Calculated properties

Task: estimate the RPBE ΔSCF on r2SCAN+rVV10 geometries result for a surface Mo atom (bonded to O and 10 Mo, and to N of the adsorbate; 1.1 Å below the adsorbate-free surface's top heavy atom) beside the adsorbed product of the step N2H4 → NHNH2* + H* (N2H4 dissociates at a bond to H) on Mo(110), with half a layer of O in threefold hollows (2×1) (coverage 0.89 per nm²) (remark: the product may have lower forms).
Answer: Mo 3d5/2 BE (vs. E$_{F}$, one-point calibration to experiment) 228.01 eV and Mo 3d5/2 binding energy shift relative to the substrate peak 0.12 eV